diffusion Monte Carlo on cohesion (with LDA's fixed nodes, against r²SCAN+rVV10) predicts that Ca4SbAsO (P4/nmm) has a diffusion Monte Carlo correction to the cohesive energy of -0.33 eV atom⁻¹.

diffusion Monte Carlo on cohesion (with LDA's fixed nodes, against r²SCAN) predicts that Mg2 O5 Te1 (C2/c) has a diffusion Monte Carlo correction to the cohesive energy of -0.20 eV atom⁻¹.